Simulation summary

According to RPBE on rescaled rev-vdW-DF2 geometries, outward H diffusion at NiSi(010) (Ni/Si termination) (axes b < a < c, 1.7 H atoms/nm², from its most stable site up to 2.15 Å deep to that on the surface) (remark: not checked against measurements) has an overall activation barrier Ea (not ZPE-corrected) of 0.13 eV. At the DFT (PBEsol) level, the [011]-oriented step edge on the aluminum-terminated (100) face of ruthenium aluminide (No. 221) (unreconstructed, one layer high, from the vicinal (2 -1 1) surface with terraces 4.2 Å wide, lowest-energy edge termination in PBEsol at midway chemical potentials, whose least coordinated atom is Al with 6 neighbours, stoichiometric, for the Al atom with 10 neighbours within 3.09 Å) shows an outward displacement from the bulk position normal to the vicinal surface of -0.02 angstrom and a mean signed deviation of bond lengths from their bulk values of 0.4 %. At the r²SCAN+rVV10 level, the reaction Hf(NEtMe)4 → Hf(NEtMe)3* + NEtMe* (Hf(NEtMe)4 = tetrakis(ethylmethylamido)hafnium) on TiN(100) (clean surface) (1.16 nm² cell) (remark: this method missed its lab check on barriers; crowded by its periodic images) shows an activation energy from the adsorbed state of 1.49 eV and a ΔE‡ relative to the separated reactants of -1.39 eV. According to LAK on r²SCAN geometries, an In atom (bonded to 4 O and 1 H; to 5 O without the defect; 1.97 Å from the defect) at an O vacancy holding one H (charge -1; as H on metal; the missing O was bonded to 1 In and 2 Zn; nearest metals Zn at 1.9 Å, In at 2.2 Å, Zn at 2.4 Å, Ga at 3.0 Å and Zn at 3.5 Å) in glassy InGaZnO4 (remark: such values missed their lab check, which had only other elements; a learned potential made the glass; metals trap two of the electrons, and in HSE06 such forms are almost never as stable as charge +1) has an indium-115 quadrupolar coupling C_Q of -161 MHz. According to rev-vdW-DF2, the band of the bend of GeH bonded to three Ge (24 modes per cell) on H-passivated Ge(110) surface with one H bonded to each top-layer Ge (1.4 nm² cell) (remark: not checked against measurements) has an IR band intensity per simulation cell (electric field along the surface normal) of 18 km/mol. According to r²SCAN-D4//ωB97X-D3(BJ), dissociative electron ionisation of an isolated GaF3(CO) molecule into GaF3⁺, neutral CO and 2 outgoing electrons (remark: not checked against measurements) has a thermodynamic threshold (T = 0 K) of 14.03 eV. At the DFT (PBEsol) level, C diffusion along the coincidence interface of Rh(111) with Si-terminated 3C-SiC(111) (matched at 4:3 surface cells, rotated by 30°, SiC strained by 0.7% and 0.7%) (remark: the same calculation in r2SCAN missed its lab check; an idealized interface) shows a ΔE for moving the solute from its most stable bulk Rh site to the segregation site (negative = downhill) of -0.36 eV. At the PBE0-D3(BJ)//ωB97X-D3(BJ) level, the gas-phase dissociative ionization e⁻ + AlCl(NEt2) → AlCl + NEt2⁺ (rearranged) + 2 e⁻ (remark: not checked against measurements) shows a thermodynamic threshold (T = 0 K) of 7.05 eV. At the HSE06-D3(BJ)//r²SCAN+rVV10 level, the reaction La* + CH3CN(g) → La(CH3CN)* at a top La atom (originally bonded to 9 F) on (0001) LaF3 surface (1.33 nm² cell) (remark: not checked against measurements) shows an energy change on ligand uptake of -0.67 eV. According to r²SCAN ΔSCF on r²SCAN+rVV10 geometries, a C atom (bonded to 2 H, O and C) of intact adsorbed EtOH on hydroxylated wurtzite ZnO(0001), with 5.6 bridging OH per nm² (coverage 0.92 per nm²) (remark: not checked against measurements; the slab has an unscreened polarization field; at best metastable, as a reacted form is lower; a bond of the surface opens) has a core-level C 1s binding-energy shift (relative to C bonded to 2 H, O and C in gaseous EtOH) of -2.27 eV, an initial-state part of the C 1s shift (relative to C bonded to 2 H, O and C in gaseous EtOH) of -0.74 eV and a final-state (screening) part of the C 1s shift (relative to C bonded to 2 H, O and C in gaseous EtOH) of -1.53 eV. According to PW6B95-D3(BJ)//ωB97X-D3(BJ), the gas-phase protolysis MoCp(CO)2(NO) + HCl → MoCl(CO)2(NO) + CpH (remark: the same calculation in ωB97M-V missed its lab check on transition metals' reaction enthalpies) has a 298 K reaction enthalpy of 102.8 kJ mol⁻¹. At the rev-vdW-DF2 level, Si(CH3)2* dissociation into SiCH3* and CH3* on Mo(110) shows a d(C–Si) at the transition state for the bond being cleaved of 2.20 angstrom, an imaginary frequency of the transition state (magnitude, rigid slab) of 268 cm⁻¹, a net QTAIM charge on the adsorbate in the transition state of -0.39 e and a ZPE correction to the forward barrier of -0.04 eV.